Simulation summary

[DFT-r2SCAN] In6AlSb7 in I-4m2: a = 4.599 angstrom, length of lattice vector c = 45.43 angstrom
[DFT-r2SCAN] Ga7BAs4Sb4 in P1, no. 1: a = 4.105 angstrom, b-axis lattice constant = 7.063 angstrom, length of lattice vector c = 14.23 angstrom
[DFT-HSE06] La2W2O9 in P-1, Sn substituting for W (6-fold site), 1 in 4: a = 7.088 angstrom, b-axis lattice constant = 7.344 angstrom, length of lattice vector c = 7.380 angstrom, avg. dopant–NN distance (6 neighbors) = 2.047 angstrom, atomic volume change ΔΩ/Ω0 = 1.193 %
[DFT-r2SCAN] MgBi4O8 in P-1, no. 2, F_O (next to 3 Bi), doped with 12.5% fluorine: a = 6.364 angstrom, b-axis lattice constant = 6.317 angstrom, length of lattice vector c = 6.503 angstrom, avg. dopant–NN distance (3 neighbors) = 2.474 angstrom, atomic volume change ΔΩ/Ω0 = 2.277 %
[DFT-r2SCAN] IrSb in P63/mmc, Cu substituting for Ir, 1 in 24: a = 4.038 angstrom, length of lattice vector c = 5.540 angstrom, avg. dopant–NN distance (8 neighbors) = 2.737 angstrom, atomic volume change ΔΩ/Ω0 = 0.073 %
[DFT-r2SCAN] ZnSe, C_Se, doped with 12.5% carbon: a = 5.525 angstrom, avg. dopant–NN distance (4 neighbors) = 2.006 angstrom, atomic volume change ΔΩ/Ω0 = -7.237 %
[DFT-r2SCAN] PdIn2 in I4/mcm, no. 140: a = 6.566 angstrom, length of lattice vector c = 5.713 angstrom
[DFT-PBEsol] AuSnSbTe3 in P2_1/m, no. 11, Cl_Te (next to 3 Au, 1 Sb and 2 Sn), substitution level 1/12: a = 8.473 angstrom, b-axis lattice constant = 4.261 angstrom, length of lattice vector c = 9.606 angstrom, avg. dopant–NN distance (6 neighbors) = 3.455 angstrom, atomic volume change ΔΩ/Ω0 = -0.880 %